Simulation summary

crystal & space group & system & method & remark & highest optical phonon frequency at Γ [cm-1] \\
\hline
Br$_{3}$Fr$_{2}$I$_{2}$Na$_{3}$ & #12 & - & DFT-PBEsol & without LO-TO splitting & 171 \\
MgYSn2 & P4/mmm & +2.25% shear strain between [001] and [110] & hybrid DFT (HSE06) & without LO-TO splitting & 209 \\
BCuS$_{2}$ & #122 & - & r²SCAN+D3(BJ) & without LO-TO splitting & 665 \\
CaI$_{6}$RbSb & #149 & biaxially strained by +1.5% in the (0001) plane, cell otherwise fixed & PET-OMAD-S (machine-learned potential) & without LO-TO splitting & 177 \\
AsGa$_{4}$P$_{3}$ & #166 & lattice parameters set to In$_{4}$P$_{3}$As values & MACE-MPA-0 (machine-learned potential) & without LO-TO splitting & 193 \\
AgAlGeSe$_{4}$ & #82 & - & DFT-PBEsol & without LO-TO splitting & 355 \\
Mg$_{3}$O$_{5}$Zn$_{2}$ & #12 & (010) in-plane biaxial strain of +0.75% & DFT (r2SCAN) & without LO-TO splitting & 565 \\
Al$_{4}$Ni & #166 & - & EAM (force field) & without LO-TO splitting & 287 \\
RuYZn & #187 & - & BEEF-vdW & without LO-TO splitting & 222 \\
S$_{6}$Sn$_{2}$Ti & #162 & - & r²SCAN+D3(BJ) & without LO-TO splitting & 345 \\
CsIBr2 & R-3m & - & HSEsol & without LO-TO splitting & 173 \\
Al$_{2}$IrMo$_{3}$Ta$_{2}$ & #99 & - & DFT-PBEsol & without LO-TO splitting & 341 \\